DFT results

compound	space group	case	theory	remark	result
tetragonal Zn2PdRu	P4/mmm	-	PBEsol	-	near-Fermi-level density of states (DOS, window half-width ≈ 0.2 eV) 0.864 states/eV per atom; average Fermi velocity 3.435 10⁵ m/s; Voigt–Reuss–Hill shear modulus 68.69 GPa; Young's modulus E in the Hill approximation 183.9 GPa; C11 309.8 GPa; C12 85.07 GPa
tetragonal CoSi2 (cobalt disilicide)	I4/mcm	P = 6 GPa	r2SCAN	-	near-Fermi-level density of states (DOS, window half-width ≈ 0.2 eV) 0.310 states/eV per atom
tetragonal Si3Ni2	I4/mmm	-	r2SCAN	-	near-Fermi-level density of states (DOS, window half-width ≈ 0.2 eV) 0.357 states/eV per atom
trigonal Al2Cu2Pt	P3m1	-	HSE06	-	near-Fermi-level density of states (DOS, window half-width ≈ 0.2 eV) 0.263 states/eV per atom
cubic Pt4LaIn	F-43m	-	r²SCAN+SOC	-	near-Fermi-level density of states (DOS, window half-width ≈ 0.2 eV) 0.409 states/eV per atom
Sr2MnO3	Immm	-	HSE06	-	near-Fermi-level density of states (DOS, window half-width ≈ 0.2 eV) 0.079 states/eV per atom; spin polarization around the Fermi energy -4.50 %; maximum local spin moment 3.466 Bohr magnetons
NbZr2TiN4	Pmm2	on the lattice of HfZr2TiN4	HSE06	-	near-Fermi-level density of states (DOS, window half-width ≈ 0.2 eV) 0.324 states/eV per atom
CaLaRh2	P4/mmm	-	OFR2	doubtful	near-Fermi-level density of states (DOS, window half-width ≈ 0.2 eV) 0.527 states/eV per atom; average Fermi velocity 4.398 10⁵ m/s
monoclinic Ba2O5I	C2	-	r2SCAN	-	near-Fermi-level density of states (DOS, window half-width ≈ 0.2 eV) 0.511 states/eV per atom
orthorhombic InNiAuPd	Pmmm	-	r2SCAN	-	near-Fermi-level density of states (DOS, window half-width ≈ 0.2 eV) 0.256 states/eV per atom; average Fermi velocity 4.451 10⁵ m/s; unscreened plasma energy averaged over polarisation directions 3.703 eV; directionally averaged resistivity–mean free path product 23.88 10⁻¹⁶ Ω m²
trigonal Hf3Sc2N4	P-3m1	-	WC	-	near-Fermi-level density of states (DOS, window half-width ≈ 0.2 eV) 0.314 states/eV per atom
LaRu2In2C	P4/mmm	-	r²SCAN+SOC	-	near-Fermi-level density of states (DOS, window half-width ≈ 0.2 eV) 0.546 states/eV per atom
CoBiTe	Pmn21	-	HSE06	-	near-Fermi-level density of states (DOS, window half-width ≈ 0.2 eV) 0.217 states/eV per atom
orthorhombic Au5Ti	Cmmm	P = 20 GPa	PBEsol+SOC	-	near-Fermi-level density of states (DOS, window half-width ≈ 0.2 eV) 0.723 states/eV per atom; maximum local spin moment 0.382 Bohr magnetons; largest orbital moment magnitude on any atom 0.011 Bohr magnetons
cubic InTe (indium monotelluride)	Fm-3m	under +4.5% shear between [001] and [110]	WC	-	near-Fermi-level density of states (DOS, window half-width ≈ 0.2 eV) 0.487 states/eV per atom; average Fermi velocity 9.539 10⁵ m/s
tetragonal Fe2LaSiP	I4mm	-	HISS	-	near-Fermi-level density of states (DOS, window half-width ≈ 0.2 eV) 0.358 states/eV per atom